Computed values

| compound | space group | case | functional | result |
|---|---|---|---|---|
| O3-sodium cobalt oxide | R-3m, no. 166 | - | MACE-MPA-0+D3(BJ) (machine-learned potential) | bulk modulus B_0 107 GPa |
| ordered InSb₀.₂₅P₀.₇₅ | P-43m, no. 215 | - | DFT (PBEsol) | empirical Vickers hardness estimate 4.150 GPa; longitudinal sound velocity v_l (polycrystalline) 4.330 km s⁻¹; isotropic aggregate V_S 2.323 km s⁻¹; θ_D from elastic constants 256.0 K |
| Sc₂TiN₂O₂ | P-6m2, no. 187 | - | DFT (PBEsol) | computed E_g 0.35 eV |
| ZnMnTe₂ | Pmmm, no. 47 | (010) biaxial strain, ε_∥ = +2.25%, ε_⊥ = 0 | DFT (PBEsol) | mean nearest-neighbour distance 2.843 Å; min. Zn–1NN distance 2.843 Å; maximum distance from Zn to its first-shell neighbors 2.900 Å |
| GaB₃N₂P₂ | Cm, no. 8 | - | GFN1-xTB (tight binding) | computed E_g 0.00 eV |
| Mg₂AuAg | Fm-3m, no. 225 | - | DFT (PBE) | mean density of states in a window of roughly ±0.2 eV centred on E_F 0.259 states/eV per atom; mean magnitude of the group velocity on the Fermi surface 12.93 10⁵ m/s |
| Sr₄MnRe₂O₁₂ | R3m, no. 160 | - | DFT (r2SCAN) | total magnetic moment per atom 0.26 μB per atom |
| ordered HgSe₀.₅Te₀.₅ | P3m1, no. 156 | - | MACE-MPA-0 (machine-learned potential) | E_form -0.19 eV/atom |